Task: estimate the PBEsol result for Sn4S3Se3Te2 (Pm).
Answer: density of states within about 0.4 eV of the Fermi level 0.197 states/eV per atom

Task: estimate the PBEsol result for Ga$_{Ta}$ in Ta$_3$SiC$_4$ (P$\bar{4}$3m) (16.7% Ga) (remark: doubtful: the average over energy may be far from the value at the Fermi level itself, and can even change the other way).
Answer: density of states within about 0.4 eV of the Fermi level 0.451 states/eV per atom

Q: What does PBE give for Ti$_{Nb}$ in TaNb$_2$C$_3$ (P$\bar{3}$m1) (1 in 8)?
A: The density of states within about 0.4 eV of the Fermi level is 0.350 states/eV per atom.

Task: estimate the AM05 result for Hf$_8$BN$_3$O$_4$ (R$\bar{3}$m).
Answer: density of states within about 0.4 eV of the Fermi level 0.321 states/eV per atom

Task: estimate the PBE result for YTaMo$_4$ (F$\bar{4}$3m).
Answer: density of states within about 0.4 eV of the Fermi level 0.636 states/eV per atom

Task: estimate the LDA result for Al substituting for Ge in Ti2SiGe (Pmmm) (under -1.2% of biaxial strain in the (100) plane (on the ordered crystal's own axes), 1 in 8).
Answer: density of states within about 0.4 eV of the Fermi level 0.676 states/eV per atom

Task: estimate the r2SCAN+rVV10 result for V3MoO6 (R3) (remark: doubtful: the run may have ended in a false, metastable or unconverged electronic or spin state).
Answer: density of states within about 0.4 eV of the Fermi level 0.574 states/eV per atom, spin polarisation near the Fermi level 46.29 % and largest spin moment on one atom 1.722 μB

Task: estimate the PBE result for Si3C2Ge (P21).
Answer: density of states within about 0.4 eV of the Fermi level 0.173 states/eV per atom

Q: What does r2SCAN give for Au$_{Rh}$ in C16 Zr$_2$Rh (1 in 8)?
A: The density of states within about 0.4 eV of the Fermi level is 1.180 states/eV per atom.

Task: estimate the PBE result for Ta5NbC3 (Cm).
Answer: density of states within about 0.4 eV of the Fermi level 0.308 states/eV per atom

Q: What does r2SCAN give for As$_{Ge}$ (site 4 of 5) in PbGe$_7$ (Pmm2) (1 in 28)?
A: The density of states within about 0.4 eV of the Fermi level is 0.126 states/eV per atom.

Task: estimate the SCAN result for N$_{O}$ (4-fold site) in post-perovskite CaRhO$_3$ (16.7% N) (remark: doubtful: the run may have ended in a false, metastable or unconverged electronic or spin state).
Answer: density of states within about 0.4 eV of the Fermi level 0.338 states/eV per atom, net spin moment of the cell 0.000 μB and largest spin moment on one atom 0.000 μB

Task: estimate the r2SCAN result for HfTa$_2$NbO$_8$ (Imm2).
Answer: density of states within about 0.4 eV of the Fermi level 0.298 states/eV per atom

Q: What does r2SCAN give for v$_{Hf}^{×}$ in HfMoCN (P3m1) (36-atom cell)?
A: The density of states within about 0.4 eV of the Fermi level is 0.300 states/eV per atom.

Task: estimate the PBEsol result for KBi$_2$ (I4$_1$/amd) (under +3.6% of biaxial strain in the (001) plane) (remark: doubtful).
Answer: density of states within about 0.4 eV of the Fermi level 0.516 states/eV per atom

Task: estimate the LDA result for Te$_{P}$ (4-fold site) in InBP$_2$ (R3m) (1 in 14).
Answer: density of states within about 0.4 eV of the Fermi level 0.206 states/eV per atom

Q: What does PBEsol give for v$_{Y}^{×}$ in yttrium hexaboride (Pm$\bar{3}$m) (28-atom cell)?
A: The density of states within about 0.4 eV of the Fermi level is 0.061 states/eV per atom.

Q: What does r2SCAN give for Pb substituting for Hf (site 1 of 2) in Hf3ZrN4 (Imm2) (16.7% Pb)?
A: The density of states within about 0.4 eV of the Fermi level is 0.271 states/eV per atom.

Task: estimate the LDA result for O$_{i}^{×}$ in ZrTiC$_2$ (R$\bar{3}$m) (28-atom cell).
Answer: density of states within about 0.4 eV of the Fermi level 0.188 states/eV per atom

Task: estimate the PBE result for L12 PdPt$_3$ (remark: doubtful).
Answer: density of states within about 0.4 eV of the Fermi level 1.561 states/eV per atom and energy of mixing from Pd and Pt in the Fm-3m structure -23.25 meV/atom

Task: estimate the PBEsol result for v$_{Nb}^{×}$ (site 2 of 2) in NbSiC$_2$ (P3m1) (32-atom cell).
Answer: density of states within about 0.4 eV of the Fermi level 0.275 states/eV per atom

Task: estimate the PBE result for Cd$_2$Sn$_2$Hg$_4$Te$_7$S (I4/mmm).
Answer: density of states within about 0.4 eV of the Fermi level 0.363 states/eV per atom

Task: estimate the LDA result for Al$_{Cr}$ in rutile chromium(IV) oxide (P4$_2$/mnm) (1 in 8).
Answer: density of states within about 0.4 eV of the Fermi level 0.389 states/eV per atom, spin polarisation near the Fermi level 99.47 %, net spin moment of the cell 13 μB and largest spin moment on one atom 2.145 μB

Task: estimate the r2SCAN result for maslovite (PtBiTe).
Answer: density of states within about 0.4 eV of the Fermi level 0.435 states/eV per atom